Relaxed structures from a DFT study of the ligand transfer F* + BBr3 → Br* + BFBr2, which hands Br to a top Si atom (originally bonded to 3 O and 1 F) on amorphous SiO2 with 4.1 F per nm²

They can include metastable forms and reference structures, such as a clean host or a free molecule. Learned potentials proposed many of the starting structures, and made any amorphous part.

A slab (BBr3F6H6O54Si29), relaxed in r2SCAN+rVV10 with the first 43 atoms held:
99
Lattice="12.0481 0 0 -0.1842 12.0409 0 0 0 27.5" pbc="T T F"
H 6.495 8.504 6
H 1.397 2.37 6.221
H 5.891 4.253 6.189
H 11.44 11.547 6.235
O 0.269 11.591 6.618
O 0.771 2.226 6.933
O 8.161 3.645 7.092
H 10.633 4.226 7.212
Si 6.606 3.958 7.436
Si 6.571 8.685 7.449
Si 0.771 0.764 7.654
O 7.192 10.182 7.743
H 2.94 4.14 7.884
Si 9.444 3.98 8.027
O 5.941 2.668 8.148
O 7.549 7.546 8.092
O 5.076 8.57 8.086
O 2.237 0.405 8.21
O 6.488 5.182 8.481
O 9.145 0.083 8.704
O 11.695 0.874 8.784
O 9.067 5.368 8.81
O 3.884 10.753 8.875
O 9.703 2.679 8.951
Si 7.654 6.183 8.968
Si 7.948 10.878 9
Si 3.326 0.06 9.347
Si 10.2 1.178 9.301
Si 2.994 4.342 9.335
Si 4.285 9.267 9.312
Si 5.335 2.545 9.649
O 8.806 9.659 9.647
O 4.435 1.199 9.654
O 2.707 5.875 9.705
O 2.968 8.441 9.835
O 4.384 3.811 9.963
O 1.833 3.47 10.075
O 6.863 11.426 10.101
O 7.36 6.45 10.524
O 5.329 9.28 10.562
Si 2.962 7.071 10.73
O 2.308 11.819 10.685
O 6.532 2.605 10.753
O 10.303 1.101 10.918
Si 9.24 9.622 11.224
O 11.585 3.34 11.374
O 4.438 6.919 11.382
Si 1.15 3.304 11.522
O 8.937 3.235 11.626
O 9.222 8.066 11.611
O 10.683 10.262 11.568
Si 7.019 11.507 11.711
Si 10.34 2.445 11.845
O 1.744 7.103 11.794
Si 7.984 7.06 11.887
Si 5.258 8.246 11.856
Si 7.554 2.473 11.966
O 7.847 0.885 12.115
O 1.635 1.895 12.133
O 8.094 10.368 12.108
Si 2.117 0.353 12.161
O 1.535 4.565 12.458
O 6.694 7.848 12.485
O 5.615 11.349 12.485
O 11.441 6.143 12.691
O 0.697 11.51 12.731
Si 1.016 6.057 12.804
O 8.693 5.999 12.88
O 4.336 8.857 13.025
Si 11.353 10.734 12.981
O 3.435 0.299 13.108
O 10.458 2.075 13.406
O 7.039 2.934 13.426
Si 10.127 6.094 13.648
Si 4.674 11.87 13.714
O 10.259 11.58 13.826
O 11.649 9.407 13.86
O 1.465 6.429 14.304
Si 9.966 0.945 14.451
O 5.678 0.977 14.499
F 10.216 4.781 14.512
Br 4.281 4.487 14.55
O 10.147 7.371 14.635
Si 4.179 9.118 14.605
Si 6.999 1.891 14.679
O 8.381 1.037 14.779
O 4.388 10.702 14.798
O 2.736 8.632 15.113
Si 11.08 8.59 15.132
F 5.286 8.339 15.401
Si 1.716 7.453 15.517
Br 1.531 3.003 15.631
F 10.735 1.183 15.799
F 6.847 2.704 16.006
B 3.258 3.724 15.972
O 0.302 8.073 15.981
F 10.206 9.51 16.05
F 2.32 6.642 16.717
Br 3.982 3.658 17.715

A slab (BBr3F6H6O54Si29), relaxed in r2SCAN+rVV10 with the first 43 atoms held:
99
Lattice="12.0481 0 0 -0.1842 12.0409 0 0 0 27.5" pbc="T T F"
H 6.495 8.504 6
H 1.397 2.37 6.221
H 5.891 4.253 6.189
H 11.44 11.547 6.235
O 0.269 11.591 6.618
O 0.771 2.226 6.933
O 8.161 3.645 7.092
H 10.633 4.226 7.212
Si 6.606 3.958 7.436
Si 6.571 8.685 7.449
Si 0.771 0.764 7.654
O 7.192 10.182 7.743
H 2.94 4.14 7.884
Si 9.444 3.98 8.027
O 5.941 2.668 8.148
O 7.549 7.546 8.092
O 5.076 8.57 8.086
O 2.237 0.405 8.21
O 6.488 5.182 8.481
O 9.145 0.083 8.704
O 11.695 0.874 8.784
O 9.067 5.368 8.81
O 3.884 10.753 8.875
O 9.703 2.679 8.951
Si 7.654 6.183 8.968
Si 7.948 10.878 9
Si 3.326 0.06 9.347
Si 10.2 1.178 9.301
Si 2.994 4.342 9.335
Si 4.285 9.267 9.312
Si 5.335 2.545 9.649
O 8.806 9.659 9.647
O 4.435 1.199 9.654
O 2.707 5.875 9.705
O 2.968 8.441 9.835
O 4.384 3.811 9.963
O 1.833 3.47 10.075
O 6.863 11.426 10.101
O 7.36 6.45 10.524
O 5.329 9.28 10.562
Si 2.962 7.071 10.73
O 2.308 11.819 10.685
O 6.532 2.605 10.753
O 10.302 1.101 10.918
Si 9.24 9.622 11.224
O 11.586 3.337 11.377
O 4.438 6.919 11.382
Si 1.152 3.304 11.523
O 8.938 3.235 11.626
O 9.221 8.066 11.611
O 10.683 10.26 11.569
Si 7.02 11.507 11.711
Si 10.34 2.444 11.846
O 1.743 7.104 11.793
Si 7.983 7.06 11.887
Si 5.257 8.246 11.855
Si 7.554 2.473 11.967
O 7.848 0.886 12.115
O 1.642 1.897 12.135
O 8.094 10.368 12.108
Si 2.117 0.352 12.161
O 1.536 4.567 12.457
O 6.693 7.848 12.485
O 5.616 11.349 12.485
O 11.439 6.142 12.686
O 0.694 11.513 12.73
Si 1.014 6.058 12.802
O 8.692 5.998 12.88
O 4.335 8.859 13.023
Si 11.352 10.734 12.981
O 3.433 0.291 13.111
O 10.456 2.073 13.407
O 7.038 2.934 13.426
Si 10.127 6.093 13.646
Si 4.676 11.867 13.716
O 10.257 11.579 13.826
O 11.651 9.408 13.862
O 1.46 6.433 14.302
Si 9.964 0.944 14.451
O 5.676 0.977 14.499
F 10.218 4.78 14.51
Br 4.269 4.476 14.567
O 10.148 7.37 14.632
Si 4.176 9.117 14.604
Si 6.997 1.891 14.679
O 8.379 1.035 14.778
O 4.396 10.698 14.801
O 2.728 8.64 15.106
Si 11.079 8.59 15.131
F 5.274 8.327 15.402
Si 1.714 7.457 15.515
Br 1.489 3.039 15.641
F 10.731 1.18 15.8
F 6.847 2.704 16.006
B 3.233 3.716 15.982
O 0.299 8.072 15.983
F 10.202 9.509 16.048
F 2.325 6.648 16.712
Br 3.964 3.609 17.721

A slab (BBr3F6H6O54Si29), relaxed in r2SCAN+rVV10 with the first 43 atoms held:
99
Lattice="12.0481 0 0 -0.1842 12.0409 0 0 0 27.5" pbc="T T F"
H 6.495 8.504 6
H 1.397 2.37 6.221
H 5.891 4.253 6.189
H 11.44 11.547 6.235
O 0.269 11.591 6.618
O 0.771 2.226 6.933
O 8.161 3.645 7.092
H 10.633 4.226 7.212
Si 6.606 3.958 7.436
Si 6.571 8.685 7.449
Si 0.771 0.764 7.654
O 7.192 10.182 7.743
H 2.94 4.14 7.884
Si 9.444 3.98 8.027
O 5.941 2.668 8.148
O 7.549 7.546 8.092
O 5.076 8.57 8.086
O 2.237 0.405 8.21
O 6.488 5.182 8.481
O 9.145 0.083 8.704
O 11.695 0.874 8.784
O 9.067 5.368 8.81
O 3.884 10.753 8.875
O 9.703 2.679 8.951
Si 7.654 6.183 8.968
Si 7.948 10.878 9
Si 3.326 0.06 9.347
Si 10.2 1.178 9.301
Si 2.994 4.342 9.335
Si 4.285 9.267 9.312
Si 5.335 2.545 9.649
O 8.806 9.659 9.647
O 4.435 1.199 9.654
O 2.707 5.875 9.705
O 2.968 8.441 9.835
O 4.384 3.811 9.963
O 1.833 3.47 10.075
O 6.863 11.426 10.101
O 7.36 6.45 10.524
O 5.329 9.28 10.562
Si 2.962 7.071 10.73
O 2.308 11.819 10.685
O 6.532 2.605 10.753
O 10.303 1.101 10.918
Si 9.24 9.622 11.224
O 11.586 3.338 11.374
O 4.438 6.919 11.383
Si 1.151 3.304 11.523
O 8.938 3.235 11.625
O 9.22 8.065 11.611
O 10.683 10.26 11.569
Si 7.02 11.507 11.711
Si 10.34 2.445 11.845
O 1.743 7.103 11.793
Si 7.983 7.06 11.887
Si 5.257 8.247 11.856
Si 7.555 2.472 11.966
O 7.849 0.885 12.113
O 1.639 1.896 12.135
O 8.094 10.368 12.108
Si 2.118 0.353 12.161
O 1.535 4.565 12.458
O 6.692 7.845 12.487
O 5.616 11.35 12.487
O 11.44 6.143 12.687
O 0.697 11.511 12.73
Si 1.014 6.058 12.802
O 8.692 5.999 12.881
O 4.335 8.861 13.023
Si 11.353 10.733 12.981
O 3.435 0.296 13.108
O 10.457 2.074 13.406
O 7.04 2.933 13.425
Si 10.127 6.093 13.647
Si 4.675 11.869 13.716
O 10.259 11.579 13.826
O 11.651 9.407 13.861
O 1.461 6.431 14.303
Si 9.966 0.945 14.45
O 5.678 0.978 14.501
F 10.217 4.78 14.51
Br 4.286 4.499 14.56
O 10.149 7.37 14.634
Si 4.18 9.118 14.604
Si 6.999 1.891 14.679
O 8.381 1.035 14.778
O 4.39 10.701 14.799
O 2.737 8.632 15.113
Si 11.081 8.589 15.132
F 5.287 8.337 15.397
Si 1.716 7.453 15.517
Br 1.534 3.023 15.646
F 10.734 1.184 15.798
F 6.851 2.706 16.005
B 3.267 3.728 15.982
O 0.303 8.072 15.982
F 10.206 9.509 16.05
F 2.321 6.641 16.715
Br 4.005 3.638 17.718

A slab (BrF5H6O54Si29), relaxed in r2SCAN+rVV10 with the first 43 atoms held:
95
Lattice="12.0481 0 0 -0.1842 12.0409 0 0 0 27.5" pbc="T T F"
H 6.495 8.504 6
H 1.397 2.37 6.221
H 5.891 4.253 6.189
H 11.44 11.547 6.235
O 0.269 11.591 6.618
O 0.771 2.226 6.933
O 8.161 3.645 7.092
H 10.633 4.226 7.212
Si 6.606 3.958 7.436
Si 6.571 8.685 7.449
Si 0.771 0.764 7.654
O 7.192 10.182 7.743
H 2.94 4.14 7.884
Si 9.444 3.98 8.027
O 5.941 2.668 8.148
O 7.549 7.546 8.092
O 5.076 8.57 8.086
O 2.237 0.405 8.21
O 6.488 5.182 8.481
O 9.145 0.083 8.704
O 11.695 0.874 8.784
O 9.067 5.368 8.81
O 3.884 10.753 8.875
O 9.703 2.679 8.951
Si 7.654 6.183 8.968
Si 7.948 10.878 9
Si 3.326 0.06 9.347
Si 10.2 1.178 9.301
Si 2.994 4.342 9.335
Si 4.285 9.267 9.312
Si 5.335 2.545 9.649
O 8.806 9.659 9.647
O 4.435 1.199 9.654
O 2.707 5.875 9.705
O 2.968 8.441 9.835
O 4.384 3.811 9.963
O 1.833 3.47 10.075
O 6.863 11.426 10.101
O 7.36 6.45 10.524
O 5.329 9.28 10.562
Si 2.962 7.071 10.73
O 2.308 11.819 10.685
O 6.532 2.605 10.753
O 10.303 1.104 10.918
Si 9.239 9.623 11.225
O 11.588 3.343 11.38
O 4.439 6.92 11.379
Si 1.154 3.3 11.524
O 8.936 3.236 11.635
O 9.224 8.066 11.609
O 10.679 10.265 11.572
Si 7.018 11.508 11.711
Si 10.34 2.446 11.848
O 1.749 7.088 11.801
Si 7.988 7.059 11.886
Si 5.261 8.244 11.854
Si 7.55 2.475 11.97
O 7.843 0.887 12.121
O 1.638 1.893 12.138
O 8.091 10.368 12.108
Si 2.114 0.347 12.161
O 1.553 4.545 12.48
O 6.698 7.846 12.484
O 5.611 11.347 12.48
O 11.463 6.133 12.724
O 0.689 11.512 12.73
Si 1.039 6.043 12.825
O 8.704 5.996 12.872
O 4.34 8.858 13.022
Si 11.345 10.737 12.986
O 3.429 0.288 13.11
O 10.459 2.077 13.408
O 7.018 2.941 13.422
Si 10.13 6.092 13.656
Si 4.674 11.865 13.712
O 10.249 11.584 13.829
O 11.646 9.412 13.865
O 1.522 6.403 14.318
O 5.676 0.975 14.491
Si 9.963 0.952 14.457
F 10.203 4.783 14.527
O 10.138 7.376 14.632
Si 4.169 9.119 14.601
Si 6.988 1.898 14.676
O 8.377 1.058 14.784
O 4.395 10.699 14.798
Si 11.086 8.583 15.132
O 2.712 8.65 15.086
F 5.26 8.326 15.406
Si 1.745 7.435 15.541
F 10.728 1.18 15.806
F 6.812 2.721 15.994
O 0.308 8.041 15.964
F 10.227 9.499 16.069
Br 2.61 6.373 17.228
